rev-vdW-DF2 predicts that the reaction CCCHCHCHCC* → CCHCHCHCC* + C* on Rh(100) (remark: the barrier may be far too high, as the path may not begin at the reactant's lowest pose) has a C-C distance in the transition state (breaking bond) of 1.91 Å, a magnitude of the transition state's imaginary frequency (rigid slab) of 339 cm-1, a net Bader charge on the adsorbate in the transition state of -1.02 e and a zero-point correction to the forward barrier of -0.05 eV.